Simulation summary

Formula & Space group & Method & Remark & Result \\
\hline
Be$_{2}$Si$_{2}$C$_{3}$ & #137 & G₀W₀@r2SCAN & - & calculated least direct gap by G0W0 with spin-orbit coupling 2.08 eV; calculated excess of the least direct gap over the band gap by G0W0 with spin-orbit coupling 0.15 eV \\
V$_{2}$GaAgO$_{7}$ & #5 & HSE & - & net moment 0.0 μB/atom \\
AlHg$_{2}$Br$_{5}$ & #20 & HSEsol & - & energy of formation -0.9 eV/atom \\
(21-31) InNiLa$_{3}$S$_{7}$ surface & #173 & r²SCAN & may be polar & surface energy 0.7 J/m2 \\
LaNiSb2 & P4/nmm & r²SCAN & - & volume 25 Å³/atom \\
Hg$_{3}$PdMoNb$_{3}$C$_{2}$ & #164 & r²SCAN & - & bulk modulus 151 GPa \\
Re$_{2}$Mo$_{3}$Ba$_{3}$Cs$_{2}$O$_{20}$ & #82 & HSE & - & calculated least direct gap 4.76 eV \\
(101) Mg$_{4}$As$_{2}$O surface & #62 & r2SCAN+rVV10 & - & surface energy 1.0 J/m2 \\